Formula & Symmetry & Case & Method & Energy quantum of the softest of the three localised oxygen vibrations with the host held fixed [meV] & Energy quantum of the second-highest of the three localised oxygen vibrations with the host held fixed [meV] & Highest vibrational mode energy ħω of O (host atoms fixed) [meV] \\
\hline
Nb4N3 & I4/mmm, No. 139 & O interstitial defect (O_i), a further low-energy defect structure, 6 Nb adjacent to the O atom, which lies 2.07 Å from the closest ideal Nb site & DFT-r2SCAN & 35 & 35 & 41 \\